Task: estimate the r²SCAN result for Sb on Ta's site in amorphous Ta36Si14N50 (mean over sites) (remark: not checked against measurements; a learned potential made the glass; the glass settled further at some sites; only 1 site gave a value).
Answer: substitutional formation energy referenced to bulk Sb and bulk Ta 3.81 eV

Task: estimate the HSE06 result for an argon interstitial in MgO (remark: the carriers may be the host's own; a lower state may be missing; this method missed its lab check).
Answer: lowest stable charge state 0.00 e

Q: What does transition-state theory on rev-vdW-DF2//r2SCAN+rVV10 give for tetrakis(ethylmethylamido)hafnium adsorbed on a full inhibitor layer of (dimethylamino)trimethylsilane (bound by SiMe3(NMe2) → SiC5H14N* + ½ H2; 1.9 per nm²) on bare Ru(0001) slab (1.57 nm² cell, gas at 10 Pa) (remark: not checked against measurements; with estimated vibrations)?
A: The lg θeq for molecular adsorption at 250 °C, with no reactions considered is -11.6.

Task: estimate the HSE06 on r2SCAN+rVV10 geometries result for non-polar orthorhombic (Pbcn) HfO2 (clamped to the polar phase's (001) plane at 0% biaxial strain, in its own lowest orientation) (remark: not checked against measurements).
Answer: offset of the highest occupied level from that of the polar Pca2_1 film, aligned at the anions -0.32 eV and conduction band minimum relative to that of the polar Pca21 film (aligned at the anions) -0.02 eV

Task: estimate the scalar-relativistic r2SCAN result for a free pair of neutral sulfur and yttrium atoms (lowest electronic state found, positive if the Y end is positive).
Answer: electric dipole moment μ(r = 0.5 Å) 2.85 D, electric dipole moment μ(r = 0.6 Å) 3.54 D, electric dipole moment μ(r = 0.7 Å) 3.25 D, electric dipole moment μ(r = 0.8 Å) 2.42 D, electric dipole moment μ(r = 0.9 Å) 1.90 D and electric dipole moment μ(r = 1 Å) 0.89 D

Task: estimate the PBEsol result for ZrO2 in the polar orthorhombic Pca2_1 structure with La replacing 12.5% and Ge replacing 6.25% of the cations, charge-balanced by vacancies on 3.12% of the O sites (stress-free, one quasi-random Zr26La4Ge2O62 cell, uniform polarization reversal with oxygen crossing the cation planes, through Pbcm) (remark: the same calculation in r2SCAN+rVV10 missed its lab check; the polar phase is strongly distorted; a more distorted form of the stress-free polar phase is lower; includes an atom's hop to another site; real films switch at far lower fields).
Answer: intrinsic coercive field from the maximum slope of the switching path, forward 19.5 MV/cm and Ec (intrinsic, max. path slope, backward) 29.9 MV/cm

Task: estimate the r2SCAN on r2SCAN+rVV10 geometries result for an O atom (in H2O4Ru; bonded to Ru, and to 2 Si of the surface; one of 2 alike) of reacted RuO4 (split into Ru (on Si), 2 × OH (with H from the slab, on Si) and 2 × O (on Si)) on (111) face of silicon whose topmost atoms each carry a single hydrogen atom (coverage 0.87 per nm²) (remark: other products may be lower; less sure, as electrons probably drifted into a level that the hole pulls down).
Answer: Bader charge of O with the core hole (hole charge included) -0.98 e and Bader electron gain ΔN of the adsorbate in response to core ionization (overestimates the transferred charge) 0.33

Task: estimate the r2SCAN+rVV10 result for a shorted capacitor of polar (Pca21) Hf0.5Zr0.5O2 (001) between Ti-ended TiN(111) electrodes (10 cation planes thick, ordered alloy, rock-salt TiN strained to fit the film, abrupt single-domain model, polarization counted from cubic fluorite) (remark: not checked against measurements; the film became distorted at an interface).
Answer: ratio of the out-of-plane polarization in the middle of the film to that of the bulk 93 %